Computed values

With PBE, we obtain for CoTiGe$_{2}$Si$_{2}$ [R3m, rhombohedral] a lattice parameter a of 3.717 angstrom and a lattice parameter c of 23.61 angstrom.